La₃YIn₄S₁₂ (space group Pm) was studied in r2SCAN, where its lattice constant a equals 6.616 Å, its lattice constant b equals 9.631 Å, its lattice constant c equals 7.288 Å, its density equals 4.827 g/cm³, its mean distance to the nearest neighbour equals 2.637 Å and its β of the conventional cell equals 90.33 °.

Within r2SCAN, Zn₄Si₃GeN₈ (space group P1) is found to have a lattice constant a of 5.062 Å, a lattice constant b of 5.286 Å, a lattice constant c of 6.297 Å, a density of 5.228 g/cm³, a mean distance to the nearest neighbour of 1.820 Å and a shortest distance from Si to its first shell of neighbours of 1.738 Å.

Within r2SCAN, NaLiTa₂S₄ (space group P-3m1) is found to have a lattice constant a of 3.369 Å, a lattice constant c of 13.53 Å, a density of 6.492 g/cm³ and a mean distance to the nearest neighbour of 2.538 Å.

RaBa₂Se₃ (space group P-3m1) was studied in HSE06, where its lattice constant a equals 4.736 Å, its lattice constant c equals 11.61 Å, its density equals 5.431 g/cm³, its mean distance to the nearest neighbour equals 3.339 Å and its mean distance from Ba to its 6 nearest neighbours equals 3.329 Å.